Computed values

## orthorhombic HfO2 (Pca2_1), nearest-neighbor Ti_Hf–Zr_Hf pair, charge -1, spin 1/2, about C1 symmetry, nucleus: Hf with 7 O at 2.05 to 2.26 Å, 3.54 Å from the atom with the most spin
PBEsol on HSE06 geometries results
remark: hardly checked against measurements for such a metal; the electron may be partly the host's own; the isotropic part lacks core polarization
Hf-177 isotropic HFCC: 5.70 MHz
¹⁷⁷Hf dipolar HFC A_dip (A∥ = A_iso + 2A_dip): 0.20 MHz